Simulation summary

| Crystal | Space group | Case | Method | Remark | Result |
|---|---|---|---|---|---|
| Al$_{3}$BN$_{2}$P$_{2}$ | P$\bar{4}$m2 | +2.4% (001) biaxial strain | GGA-PBEsol | - | lowest optical phonon at the zone centre (negative if imaginary) 170.3 cm⁻¹ |
| LaGaOSeS | P21/m | - | HSE12s+SOC | - | volume 19.3 Å³/atom |
| TiBiSe$_{2}$ | P$\bar{6}$m2 | - | HSE | - | volume 24.4 Å³/atom |
| Ta$_{7}$Pt | I4/mmm | uniaxially strained by -0.5% along [100] | GGA-PBEsol | - | volume 17.2 Å³/atom |
| Li2Be2PBi | P4mm | - | PET-OMat-S (machine-learned potential) | - | shear modulus (Hill average) 19.68 GPa; Young's modulus (Hill average) 52.05 GPa; elastic constant C11 103.4 GPa; elastic constant C12 17.70 GPa; elastic constant C13 29.97 GPa; elastic constant C33 78.51 GPa |
| SnGe$_{4}$S$_{2}$Te$_{3}$ | Cm | - | GGA-PBEsol | without LO-TO splitting | highest zone-center phonon 249 cm-1 |
| ordered ZrTe$_{0.75}$Se$_{0.25}$ | C2 | - | PET-OMat-S (machine-learned potential) | without LO-TO splitting | highest zone-center phonon 232 cm-1 |
| Y$_{3}$Au$_{3}$Ag$_{3}$AlGa$_{2}$ | Imm2 | - | vdW-DF-C09 | doubtful: it includes the strain energy of another functional's geometry | energy of mixing from YAuAgAl and YAuAgGa in the F-43m structure -4.310 meV/atom |